Calculated properties

At the HSE06 hybrid DFT level, CeAg2Rb3F9 [P-3m1, #164] shows a computed smallest direct band-gap energy Eg,dir of 1.34 eV, a computed band gap in the presence of spin-orbit coupling of 1.23 eV and a computed SOC-corrected minimum direct gap of 1.23 eV.

According to r²SCAN with spin–orbit coupling, FrNO2 [P3121, #152] has a SOC-induced valence-band spin splitting of 6 meV, a valence-band spin-splitting coefficient α of 0.06 eV Å and a conduction-band spin splitting of 3 meV.

According to r2SCAN meta-GGA, Al3RhCa3Si2 [P-62m, #189] has a λ_dip (reflectance) of 660 nm and a dip reflectivity R_dip of 45 %.

According to r2SCAN meta-GGA, Zn5Sr4Ba [P4/mmm, #123] has a Ba 5p electron count per atom (filled states) of 6.0, a mean energy of the filled barium 5p states measured from the Fermi level of -14.03 eV, a Zn 3d electron count per atom (filled states) of 10 and a mean energy of the filled zinc 3d states measured from the Fermi level of -7.20 eV.

According to r2SCAN meta-GGA, Zn2AgPdSc4 [R-3m, #166] has a R(450 nm) of 37 %, a R(550 nm) of 36 %, a R(633 nm) of 44 % and a R(650 nm) of 46 %.

At the r2SCAN meta-GGA level, Zn5Pd6 [Immm, #71] shows an interband contribution to ε2 at 0.5 eV of 62, an interband contribution to ε2 at 0.75 eV of 44, an interband contribution to ε2 at 1 eV of 31, an interband contribution to ε2 at 1.25 eV of 24, an interband contribution to ε2 at 1.5 eV of 19 and an interband contribution to ε2 at 2 eV of 15.

According to r2SCAN meta-GGA, AuPd3 [Imm2, #44] has a Pd 4d electron count per atom (filled states) of 9.3, a mean energy of the filled palladium 4d states measured from the Fermi level of -2.24 eV, an Au 5d electron count per atom (filled states) of 9.7 and a mean energy of the filled gold 5d states measured from the Fermi level of -3.97 eV.

At the r2SCAN meta-GGA level, Y2Pt4Ga3Si [P-4m2] shows a maximum ρλ over the transport axes of 75.0 ×10⁻¹⁶ Ω m².